First-principles data

Ru5IrNi3 in P31m was studied in r²SCAN, where its volumetric mass density equals 12.60 g/cc, its average nearest-neighbor distance equals 2.585 Å, its cell length a equals 4.586 Å, its c-axis length equals 6.322 Å and its ⟨dNN⟩ (Ru site, 12-fold coordination) equals 2.627 Å. Sr2PbS4 in #11 was studied in r²SCAN+rVV10, where its atomic volume equals 27 A^3/atom. Si2Ge3C in #44 was studied in GFN1-xTB (tight binding), where its N(E) within ~0.4 eV of EF equals 0.070 states/eV per atom, its Voigt–Reuss–Hill shear modulus equals 43.04 GPa, its isotropic Young's modulus in the Voigt–Reuss–Hill (VRH) scheme equals 111.4 GPa, its Γ-point frequency of the computational cell's topmost phonon branch equals 497.6 cm^-1, its alloy formation enthalpy from the Imm2 parent compounds Si5C and Ge5C equals 148.3 meV/atom and its ν (Hill average) equals 0.294. Ti5In in #189 (under biaxial strain of +1% in the (0001) plane) was studied in r²SCAN, where its N(E) within ~0.2 eV of EF equals 0.823 states/eV per atom, its energy relative to the unstrained structure equals 2.527 meV/atom and its mean in-plane stress σ∥ (positive = tensile) equals 2.243 GPa. Within PBEsol, Sr4NiPtCu2P4 in #44 (under biaxial strain of -1% in the (001) plane) (remark: without LO-TO splitting) is found to have a highest optical phonon frequency at Γ of 345 cm^-1. TaNb3Se2 in #99 (under biaxial strain of +3% in the (001) plane, other dimensions fixed) was studied in vdW-DF-cx, where its N(E) within ~0.2 eV of EF equals 0.563 states/eV per atom, its energy relative to the unstrained structure equals 36.99 meV/atom and its mean in-plane stress σ∥ (positive = tensile) equals 10.02 GPa. β-tellurium trioxide (under uniaxial strain of +3% in the [0001] direction, other dimensions fixed) was studied in PBEsol, where its lowest Γ-point phonon frequency excluding acoustic modes (imaginary reported as negative) equals 190.6 cm^-1. Zr2SnPtSe8 in #156 (under biaxial strain of +3% in the (0001) plane) was studied in LDA, where its theoretical VBM–CBM gap equals 0.0 eV.